First-principles data

crystal & space group & case & functional & remark & result \\
\hline
TlPO3 & P-421c & - & r2SCAN & - & V/N 16.1 Å^3/atom \\
TaNiIr(011) slab & Pnma & spin-unpolarized & r2SCAN & - & workfunction 4.87 eV \\
Ra$_3$AlN$_3$ & P6$_3$/m & temperature: 300, mass of: Al, mass: 69.7 & Boltzmann equation in r2SCAN, with Al's mass set to 69.7 & without scattering by electrons & b-direction κ$_{ph}$ at 300 K from the Peierls–Boltzmann equation at the r²SCAN level, with one element assigned a different atomic mass 1.52 W/mK; phonon thermal conductivity in the c direction at 300 K from the BTE with r2SCAN force constants and one element assigned a different mass 3.37 W/mK \\
Sr$_4$Re$_6$O$_{19}$ & Pn-3 & - & r2SCAN & - & mass density 7.47 g/cm³; decomposition energy (negative if stable) 51 meV atom⁻¹; atomisation energy per atom 5.85 eV atom⁻¹; DOS(E$_F$) 0.26 per eV per atom \\
Na$_3$TaSeS$_3$ & R3c & - & r2SCAN+rVV10 & - & piezoelectric d coefficient for hydrostatic loading 6.8 pC/N; lowest principal piezoelectric d coefficient (E ∥ polar axis) -8.6 pC/N; maximum shear-mode piezoelectric charge coefficient 26.3 pC/N; max. thickness-shear k² 6.4 % \\
Cs2InGaTe4 & C2/c & - & r2SCAN+rVV10 & - & modulus of rigidity 7 GPa; Young's modulus of elasticity 20 GPa \\
TiW6Re3 & P4/nmm & - & r2SCAN & - & V/N 15.5 Å^3/atom \\
CuBe4Al & F-43m & - & r2SCAN & - & net magnetization 0.00 μB/atom \\